Computed values

With WC, we obtain for a slab cut parallel to the (100) plane of vanadium dioxide (about 11 Å thick, with Se for the outermost O) a magnetic moment per atom of 0.3 μ_B/atom.
Calculations on Va_Pb⁰ (next to 2 Se and 4 Te) in tetragonal Pb2SeTe (P4mm, tetragonal) (32-atom cell, from the pure elements) with PET-OMAD-S (machine-learned potential) yield an energy of formation of 1.6 eV.
Calculations on Ge_Sr⁰ in tetragonal BaSrGe2O6 (P4/mmm, tetragonal) (40-atom cell, from the pure elements) with GGA-PBE (remark: doubtful: it includes the strain energy of another functional's geometry) yield an energy of formation of 5.7 eV.
Calculations on orthorhombic WCoIr (Imma, orthorhombic) with rVV10 (remark: doubtful: it includes the strain energy of another functional's geometry) yield a formation energy referenced to the Fd-3m phases of WCo2 and WIr2 of -95.80 meV atom⁻¹.
With GGA-PBEsol, we obtain for monoclinic AuAlAsBr (Cc, monoclinic) an a of 9.513 Å, a lattice constant b of 9.120 Å and a c-axis lattice parameter of 6.441 Å.
With r2SCAN+SOC, we obtain for the (100) surface of TiW2 (C2/m) (7.8 Å film) (remark: doubtful: it includes the strain energy of another functional's geometry) a surface energy σ of 3.1 J m-2.
With PET-OMat-S (machine-learned potential), we obtain for IrRhNiAl3 (P4mm) a Voigt–Reuss–Hill shear modulus of 86.07 GPa, a Young's modulus (Voigt–Reuss–Hill average) of 224.4 GPa, an elastic stiffness constant C11 of 287.1 GPa, an elastic stiffness constant C12 of 126.2 GPa, an elastic stiffness constant C13 of 161.8 GPa and an elastic stiffness constant C33 of 237.5 GPa.
Calculations on a slab cut parallel to the (110) plane of cesium iodide (about 11 Å thick, with K for the outermost Cs) with HSEsol yield an electron affinity χ of 1.9 eV.
With PW91, we obtain for Al_Sc⁰ in orthorhombic Sc2AlN3 (Immm, orthorhombic) (30-atom cell) a computed largest energy gap near the Fermi level of 0.737 eV and a computed highest occupied to lowest unoccupied eigenvalue gap of 0.737 eV.
Calculations on cubic BST50 (Fm-3m, cubic) with GGA-PBE yield a volume of 13 A^3/atom.
Experiment gives Th (fcc (α-Th), Fm-3m) a work function of 3.4 eV. With GGA-PBEsol, we obtain for α-thorium (110) (10.5 Å film) a work function φ of 3.2 eV.
Calculations on Va_O⁰ in cuprite (cuprous oxide) (24-atom cell) with GGA-PBEsol yield a mean outward relaxation of the nearest neighbours around the defect of -0.325 Å and a largest atomic shift in the host crystal of 0.325 Å.
Calculations on a sheet of Mo2S3Te (Cm) (1 layer) with PBE+D3(BJ) yield a cleaving energy of 0.5 J m-2.
Calculations on the (11-20) surface of NaYS2 (R-3m) (4.0 Å film) with HSE06@PBE yield an ionization potential of 6.3 eV.
Calculations on trigonal HfWC (11-20) (P3m1, trigonal) (6.2 Å film) with GGA-PBE (remark: doubtful: it includes the strain energy of another functional's geometry) yield a surface energy σ of 3.0 J m-2.
Calculations on triclinic YInSiGeO7 (P1, triclinic) with GGA-PBE yield an electron band mass of 0.40 m0.
With SevenNet-0 (machine-learned potential), we obtain for monoclinic HZO (P21/m, monoclinic) an E_form of -3.4 eV atom⁻¹.
With GGA-PBEsol, we obtain for rhombohedral MgZn2S3 (11-20) (R3m, rhombohedral) (5.8 Å film) a mean nearest-neighbour distance of 2.288 Å, a slab thickness d between the centres of the outermost atoms of 4.233 Å and a shortest interatomic distance of 2.234 Å.
With HSE06@PBE, we obtain for GeSi5 (P3m1) a computed largest energy gap near the Fermi level of 0.936 eV and a computed highest occupied to lowest unoccupied eigenvalue gap of 0.936 eV.
With vdW-DF-cx, we obtain for LiLaSb2 (P4/nmm) (remark: doubtful) a density of states within about 0.2 eV of the Fermi energy of 0.241 states/eV per atom.
With GGA-PBE, we obtain for tetragonal Sr2HfZrO6 (100) (I4/m, tetragonal) (11.6 Å film) a mean nearest-neighbour distance of 2.132 Å, a slab thickness d between the centres of the outermost atoms of 10.65 Å and a shortest interatomic distance of 1.935 Å.
With GGA-PBEsol, we obtain for monoclinic InBN2 (Cm, monoclinic) a density of states within about 0.4 eV of the Fermi energy of 0.041 states/eV per atom.
Calculations on monoclinic CaMgO4 (P21/c, monoclinic) with GGA-PBEsol yield an a of 5.110 Å, a lattice constant b of 5.020 Å, a c-axis lattice parameter of 5.170 Å, a ρ_calc of 3.215 g cm⁻³, a mean nearest-neighbour distance of 1.718 Å and a cell angle beta (conventional cell) of 91.04 degrees.
With r2SCAN+D3(BJ)-ATM, we obtain for a two-dimensional crystal of 1T-titanium ditelluride (1 layer) a cleaving energy of 0.3 J m-2.
With PBE+D3(BJ), we obtain for trigonal Ga3PAsSb (11-20) (P3m1, trigonal) (8.1 Å film) a computed E_g of 0.9 eV.
With TPSS, we obtain for a neutral Y vacancy (site 1 of 2) in Y2ScAlN4 (P2/m) (32-atom cell) (remark: doubtful: the moment doesn't fit the electron count, so bands are partly filled on this k-mesh) a net magnetic moment of the simulation cell (spin only) of 1.581 μB and a highest spin magnetic moment among all atomic sites of 0.144 μB.
Calculations on C_N (next to 2 In, 1 Sc and 3 Y) in monoclinic Y2Sc2InN5 (C2/m, monoclinic) (1 in 15) with GGA-PBE yield an a of 10.94 Å, a lattice constant b of 3.344 Å, a c-axis lattice parameter of 8.225 Å, an average of the 6 shortest interatomic distances from the doping site of 2.391 Å and a volumetric strain based on volume per atom of 0.849 %.
With LDA, we obtain for a slab cut parallel to the (001) plane of silver (about 10 Å thick, with Au for the outermost Ag) a density of states within about 0.2 eV of the Fermi energy of 0.285 states/eV per atom.
Calculations on the (110) surface of VCoSi (F-43m) (9.6 Å film) with GGA-PBE yield an ionization potential of 4.4 eV.
With r²SCAN, we obtain for Sr_Sc in double perovskite Ba2ScNbO6 (1 in 4) (remark: doubtful: it includes the strain energy of another functional's geometry) an energy of substitution of 6.2 eV.
With GGA-PBE, we obtain for tetragonal Mo2Cr (110) (I4/mmm, tetragonal) (10.9 Å film) (remark: doubtful) a surface energy σ of 2.8 J m-2.
Calculations on Va_Ge⁰ (site 2 of 3) in trigonal Ge3Si2C3 (P3m1, trigonal) (32-atom cell, from the pure elements) with MACE-MPA-0 (machine-learned potential) yield an energy of formation of -1.6 eV.